| Crystal | System | Theory | Remark | Result |
|---|---|---|---|---|
| (-111) facet of monoclinic HfO2 bearing 2.3 terminal and 2.3 bridging hydroxyl (OH) groups per square nanometer | reaction O-[C3H9Si]* + MoO2Cl2 → O-MoOCl2(O[C3H9Si])* at a full inhibitor layer of (dimethylamino)trimethylsilane (bound by SiMe3(NMe2) + H* → SiC3H9* + C2H7N; 3.1 per nm²), less one molecule per cell,, 1.31 nm² surface unit cell, gas-phase pressure of 10 Pa | transition-state theory on r2SCAN+rVV10 | not checked against measurements; a higher saddle may lie on the way; the reference layer relaxed to a lower form; with estimated vibrations | activation energy of the reaction from the adsorbed state, from the local Arrhenius slope at 400 °C 0.88 eV; log10 of the first-order pre-exponential factor for reaction of the adsorbed species in s⁻¹ at 400 °C 13.2; log10 of the rate constant from the adsorbed state in s⁻¹ at 400 °C 6.6; log k_b (base 10, backward reaction, s⁻¹) at 400 °C 6.6; log10(forward TOF / s⁻¹) at 400 °C, without the back reaction 4.2 |
| bare Cu(111) surface | reaction HfCl4 → HfCl3* + Cl* at a full inhibitor layer of butylamine (bound by BuNH2 → C4H10N* + ½ H2; 6.1 per nm²), 1.48 nm² surface unit cell, gas-phase pressure of 10 Pa | transition-state theory on r2SCAN+rVV10 | not checked against measurements; an inhibitor lifts off the surface, over an unknown barrier; from a constrained structure, not a true saddle; includes a rearrangement of the surface; the inhibitors move aside, over an unknown barrier; the top may be a constrained point on the way into the layer; with estimated vibrations | activation energy of the reaction from the adsorbed state, from the local Arrhenius slope at 250 °C 0.76 eV; log10 of the first-order pre-exponential factor for reaction of the adsorbed species in s⁻¹ at 250 °C 12.1; log10 of the rate constant from the adsorbed state in s⁻¹ at 250 °C 4.7; log10 of the reaction probability at 250 °C -10.0 |